At the optB88-vdW level, monoclinic GeIBr₂ (C2/m, no. 12) (P = 8 GPa) shows a volume per atom of 27.6 A^3/atom.
At the r2SCAN level, tetragonal RuDySi₃ (I4mm, no. 107) shows a total magnetic moment per atom of 0.97 μB/atom.
According to r2SCAN, NiIr3Co4 (C222) (remark: without LO-TO splitting) has a highest phonon wavenumber at q = 0 (without LO–TO splitting) of 243 cm-1.
According to v2-sregTM, B2 ZnMn (Pm3̄m, no. 221) (at the lattice parameters of MnAl) has a calculated bandgap of 0.00 eV.
At the MN15-L level, cubic Cs₃SO₄Br (P4̄3m, no. 215) (remark: doubtful) shows an orientationally averaged effective hole mass (harmonic average) of 8.089 m_0.
At the RPA@r2SCAN level, cubic Al₂Pd (Fm3̄m, no. 225) shows a ΔE_f of -0.62 eV per atom.
At the PBEsol level, tetragonal AgPd₅Te (P4/mmm, no. 123) shows a B_0 of 157 GPa.
According to MACE-MPA-0 (machine-learned potential), tetragonal InHfSc₂ (P4/mmm, no. 123) has a volume per atom of 22.8 A^3/atom.